Crystal & System & Theory & Remark & Result \\
\hline
aqueous conversion of [Cu(C3H3NS)(H2O)3]⁺ (distorted tetrahedral, singlet, ligand bound by 1 ring N) to [Cu(C3H3NS)(H2O)]⁺ (linear, singlet, ligand bound by 1 ring N) & balanced by liquid water; ligand, in any protonation state: thiazole & r2SCAN-D4/SMD//B3LYP-D4 with no outer waters & not checked against measurements & standard free energy change ΔG° at 25 °C -3.0 kJ/mol \\
O-site F dopant in low-density a-InGaZnO4 (5.53 g/cc) & charge -1, as a fluoride ion, with two electrons trapped near it, with F bonded to Ga at 1.84 Å, In at 2.45 Å & r²SCAN & a learned potential made the glass; in a larger cell the conduction band may take its electrons & harmonic wavenumber of the highest localised defect vibration (host immobilised) 476 cm^-1; Bader charge of that F -0.79 e \\